tetragonal (P42/nmc) HfO2 with Lu on 12.5% of the cation sites and compensating vacancies on 3.12% of the O sites, stress-free, one quasi-random Hf28Lu4O62 cell by HSE06 (remark: not checked against measurements; the tetragonal cell is distorted, and is tetragonal only on average) -> shortest pseudocubic lattice parameter 5.116 Å, length of the middle pseudocubic axis 5.116 Å, longest pseudocubic lattice parameter 5.126 Å
SiI3 adsorbed on Co/Si-terminated CoSi(100) by RPBE//rev-vdW-DF2 (remark: the same calculation in rev-vdW-DF2 missed its lab check; some starts fell apart, so it may be short-lived) -> ΔEf (vs. HI(g), SiH4(g), H2(g)) -3.17 eV
tetragonal P42/nmc Hf0.5Zr0.5O2 co-doped with Ga on 6.25% of cation sites and F on 3.12% of anion sites, fully relaxed, single Hf15Zr15Ga2O62F2 SQS by PBEsol (remark: not checked against measurements; the tetragonal cell is distorted, and is tetragonal only on average; the cell is held, and may deform if free; the atoms moved further after the cell was relaxed, which leaves some stress) -> ε∞ (mean) 5.21
double Se vacancy on adjacent sites of the same plane in free-standing monolayer 1T-SnSe2 by r²SCAN+rVV10 -> favored charge state with the Fermi energy at the gap centre 1 e
(Na, Sc) co-doped layered hexagonal ZnO with 4.17% Na and 4.17% Sc on the cation sites, layers held flat, fully relaxed, single Zn44Na2Sc2O48 SQS by r²SCAN+rVV10 -> effective coordination of Zn atoms 4.4, average first-shell bond length of Zn 2.026 Å, effective coordination of Na atoms 4.8, average first-shell bond length of Na 2.213 Å, effective coordination of Sc atoms 4.8, average first-shell bond length of Sc 2.047 Å
(0001) face of ruthenium with one chlorine atom incorporated substitutionally in its first atomic layer, Cl shifts off the site during geometry optimization by rev-vdW-DF2 -> height of the chlorine atom over the uppermost atoms of the pristine surface 1.68 Å, Cl offset from the lattice site 2.22 Å, minimum Cl–Ru interatomic distance 2.37 Å, Bader charge of the chlorine atom -0.44 e, maximum host-atom displacement 0.09 Å
hydroxylated anatase TiO2(001), with 4.7 terminal OH per nm², after replacing 1.6 OH per nm² by F, 1.28 nm² cell by HSE06//r²SCAN+rVV10 (remark: a rebuilt layer, which a real surface needn't reach) -> change in vacuum level on surface modification, aligned to the potential in the slab interior 0.38 eV
α-quartz SiO2(0001) with 9.7 OH per nm² before adsorption, all in geminal Si(OH)2 pairs, after taking up 5.6 HCl per nm², simulation cell with a 1.44 nm² cross-section parallel to the surface by RPBE//r²SCAN+rVV10 -> change in vacuum level on surface modification, aligned to the potential in the slab interior 0.50 eV
hydroxylated monoclinic ZrO2(-111), with 4.5 bridging OH per nm², reaction O-H* + MoO2Cl2 → O-MoO2Cl* + HCl at a full inhibitor layer of ethanol (bound by EtOH + OH* → C2H5O* + H2O; 4.5 per nm²), less one molecule per cell,, 1.33 nm² cell, gas at 10 Pa by transition-state theory on optB88-vdW//r²SCAN+rVV10 (remark: not checked against measurements; a higher saddle may lie on the way; an unconfirmed saddle; with estimated vibrations) -> kB T² d ln k/dT for the reaction from the adsorbed state at 400 °C 0.34 eV, log10 of the rate constant from the adsorbed state in s⁻¹ at 400 °C 10.7, log10 of the reactive sticking coefficient at 400 °C 0.0
lanthanum-doped zinc blende GaN, 25 at.% on the cation sublattice, fully relaxed, single Ga36La12N48 SQS by r²SCAN+rVV10 (remark: not checked against measurements) -> unit-cell edge length a 4.744 Å
a-InGaZnO4 (cooling rate 270 K/ps), In atom (neighbours O at 2.06, 2.07, 2.09, 2.18 and 2.46 Å; nearest metal In at 3.15 Å; 2.09 Å from the defect) at an O vacancy (charge +1; the missing O was bonded to 2 In and 1 Ga; nearest metals In at 2.0 Å, In at 2.1 Å, Ga at 2.3 Å, Ga at 3.5 Å and In at 3.8 Å) by LAK on r²SCAN geometries (remark: a learned potential made the glass; this form is never the stable one in HSE06) -> local s spin magnetization inside the PAW sphere 0.006 electrons, atomic p spin population (PAW sphere) 0.004 electrons, l = 2 spin population in the atom's PAW augmentation sphere 0.004 electrons
extra molybdenum atom in organosilicate glass (SiCOH) with one methyl group per three Si, charge state q = 0, arithmetic mean over cells by HSE06 on r²SCAN geometries (remark: not checked against measurements; the glass is a bond-switching model; a saddle is unconfirmed; a lower path may be missing) -> migration energy barrier to a distance of 10 Å, referenced to the lowest site 2.33 eV